We ran rev-vdW-DF2 on dissociation of adsorbed CH$_3$NH$_2$ into CH$_2$NH$_2$* and H* on Si-terminated NiSi$_2$(111) (remark: not checked against measurements) and found that its reaction energy at infinite separation of the adsorbed species is 0.32 eV.